Simulation summary

According to PBEsol on rescaled r2SCAN geometries, Cl hopping between interstitial positions in orthorhombic titanium disilicide [Cmcm, no. 63] (pathway passes through substitutional Cl on the Si site, with the Si atom kicked out) (remark: not checked against measurements; one hop wasn't confirmed by a DFT saddle, so a barrier may be higher; reaching this path from the most stable site may cost more) has a migration energy E_m within the (010) plane excluding ZPE of 1.03 eV and an E_m in the (010) plane (incl. r2SCAN ZPE) of 0.99 eV.